[BEEF-vdW on rev-vdW-DF2 geometries] pristine Ru(0001), ordered monolayer of the alcohol C18H38O (R-OH → RO* + ½ H2, R = octadecyl), 5.29 × 10¹⁴ molecules/cm², 1 per cell (remark: not checked against measurements): per-molecule reaction energy ΔE_r (from the uncoated surface and gaseous reactant, ΔE_r < 0 favorable) = -1.78 eV, work function of the unfunctionalized surface = 5.23 eV
[HSE06-D3(BJ)//r2SCAN+rVV10] amorphous SiO2 with 4.1 F/nm², ligand transfer F* + SiHCl(CH3)2 → Cl* + SiHF(CH3)2, which hands Cl to a top Si atom (originally bonded to 3 O and 1 F), simulation cell with a 1.45 nm² cross-section parallel to the surface (remark: r2SCAN+rVV10 missed its lab check on barriers; one patch of a glass that a learned potential made): activation energy from the adsorbed state = 1.88 eV, E_TS relative to the separated reactants = 1.32 eV, reverse activation barrier relative to the adsorbed products = 1.49 eV, overall energy barrier, desorption included (largest energy rise from any state to any later state) = 1.88 eV
[DFT (r2SCAN)] Si(111), with one H on each top Si atom, then modified (added H: 3.5 per nm²), recoil ejection of SiH2 from the surface, kick along the outward normal to the group SiH2 as a whole, which has 2 Si-Si bonds to the surface and whose Si lies 0.94 Å below the highest atom, 1.15 nm² cell at 0 K: mean length of its Si-Si bonds to the surface (before the kick) = 2.37 Å, mean Si-H bond length within the group (before the kick) = 1.49 Å, total Bader charge of the group before recoil = 0.14 e
[rev-vdW-DF2] 5-layer stack of MoS2 in AbA BcB CaC BcB CbC stacking, stacking sequence read from the bottom up, capital letters denote anions (remark: not checked against measurements): unit-cell parameter frozen at the single-layer value = 3.163 Å, binding energy per pair of adjacent layers = 22.69 meV/Å^2, Δφ (electrostatic potential in vacuum, above minus below) = -63.2 mV, out-of-plane 2D polarization (positive upward) = -0.560 pC/m
[optB88-vdW//rev-vdW-DF2] Cl_ad on W(110) (remark: the same calculation in rev-vdW-DF2 missed its lab check): ΔE_ads (negative for stable adsorption) = -4.19 eV, reaction energy of formation from gaseous HCl and gaseous H2 = -1.98 eV
[DFT (r2SCAN)] glassy InGaZnO4, Ga atom (bonded to 4 O; 3.99 Å from the defect) at interstitial H (charge -1; as H on metal; nearest metals In at 1.7 Å, Ga at 1.9 Å, Ga at 2.9 Å, In at 3.4 Å and In at 3.5 Å) (remark: such values missed their lab check; a learned potential made the glass; usually not the lowest form at this charge): nuclear quadrupole coupling constant C_Q of ⁷¹Ga = 9.5 MHz, quadrupolar asymmetry parameter η_Q = 0.79
[r2SCAN+rVV10] a 6-atom Zn cluster on bare monoclinic HfO2(-111), lowest heaped or upright form: shortest Zn-Zn bond length in the cluster = 2.44 Å, closest contact with a surface O atom = 1.94 Å, Bader net charge on the supported cluster (positive = electron-deficient) = 0.31 e, m_s of the cluster (Hirshfeld, net) = 0.0 μB, adhesion energy relative to the free cluster frozen in its supported geometry (positive = bound) = 3.14 eV
[HSE06-D3(BJ)//r2SCAN+rVV10] amorphous Si3N4, surface groups: 4.3 NH2/nm² + 4.3 NH/nm², HfCl4 adsorbed on a full inhibitor layer of benzotriazole (bound by benzotriazole + NH2* → C6H4N3* + NH3; 3.4 per nm²), less one molecule per cell,, cell footprint 1.16 nm² (remark: not checked against measurements; one patch of a glass that a learned potential made; the slab has a lower form): molecular E_ads, negative for exothermic adsorption = -1.55 eV
[rev-vdW-DF2 on r2SCAN+rVV10 geometries] P-doped silica glass (PSG, atomic P/Si = 1/8, Si32P4O74 supercell), reaction Si-O + HCl → Si-Cl + H-O of one molecule with one Si-O bond, for one representative 1.61 Å Si–O bond, attacked Si coordinated by 4 O, leaving O by 2 Si, Si–O–Si angle 158° (remark: not checked against measurements; the glass is a bond-switching model): relative energy ΔE of the reactant complex (free gas + empty glass = 0) = -0.24 eV
[rev-vdW-DF2 with HSE06 band edges] ordered Hf0.5Zr0.5O2 [#4], Ti incorporated on the Zr sublattice (TiZr), ordered compound, μ_i set to the pure elements (remark: not checked against measurements): E_form (E_F at midgap) = 1.64 eV, lowest-formation-energy charge state at midgap = 0.00 e
[CCSD(T)//ωB97X-D3(BJ)] gas-phase dissociative electron attachment e⁻ + SnH3Et → SnH2Et + H⁻ (remark: not checked against measurements): 0 K thermochemical limit for the reaction = 2.51 eV
[r2SCAN+rVV10] Al2SiO5 with an amorphous structure, reaction Si-O + H2O → Si-OH + H-O of one molecule with one Si-O bond, one site chosen for a low-lying TS, bond length 1.57 Å, attacked Si neighbors: 4 O, leaving O neighbors: 1 Si + 1 Al, Si–O–Al angle: 147° (remark: not checked against measurements; a learned potential made the glass; other bonds change too; the search is unsure in glasses with a metal): relative energy ΔE of the reactant complex (free gas + empty glass = 0) = -1.05 eV